Formula  Symmetry  Case  Functional  Result  measured
rhombohedral zinc silicon arsenide  R3m, rhombohedral  under 4.5 GPa  LDA+SOC  calculated band gap 0.0 eV  ZnSiAs2 (chalcopyrite, I-42d) at ambient pressure: band gap 1.7 eV (300 K, direct)
AlSi3C3N  Pm  -  PBEsol  volume 10 Å³/atom  -